DFT results

calcium manganese iodide Ca2MnI6 (R-3, no. 148) by rVV10 => formation energy from the elements -1.6 eV/atom
lanthanum indium nitride La6In2N (Fm-3m, no. 225), (111) surface plane, 11.6 Å film by DFT-LDA => theoretical E_g 0.0 eV
lithium silver bromide LiAg3Br4 (I-42m, no. 121), substitutional zinc impurity at the lithium site (ZnLi), 1 in 4 by HSE06 hybrid DFT (remark: doubtful: it includes the strain energy of another functional's geometry) => energy of substitution 3.2 eV
Cd2Zn3S5 (C2), (100) surface, 4.4 Å film by r2SCAN meta-GGA => conduction band minimum below the vacuum level 4.6 eV
LaNbPO (P4/nmm, no. 129), (100) surface plane, 10.0 Å film by DFT (PBEsol) => work function 3.4 eV
Ru2AlGa3 intermetallic (C2, no. 5) by TM => volume per atom 14 Å3/atom
Co2CuAl2 intermetallic (I4/mmm, no. 139), (110) surface plane, 6.0 Å film by DFT (PBEsol) => surface energy γ 1.8 J/m^2
Mn3Fe2Pd2Ni3 intermetallic (P4mm, no. 99) by PET-OMat-S (machine-learned potential) => incompressibility 151 GPa
plutonium iridium rhodium boride Pu2Ir3Rh3B4 (P6/mmm, no. 191) by HSE06 hybrid DFT => electronic density of states near the Fermi level (within about 0.4 eV) 0.252 states/eV per atom, spin polarisation in the vicinity of the Fermi level 31.86 %, maximum atom-resolved spin moment 4.969 μB
SrPtCuAl5 (Imm2), (010) surface, 18.2 Å film by DFT (PBEsol) => work function 3.9 eV
bismuth gallium oxide BiGaO3 (Pcca, no. 54) by r2SCAN+D4 (remark: doubtful: it includes the strain energy of another functional's geometry) => formation energy from the elements -1.8 eV/atom
Ba2SrPb2Nb4O15 (P3m1, no. 156) by MACE-MPA-0 (machine-learned potential) => volume per atom 15 Å3/atom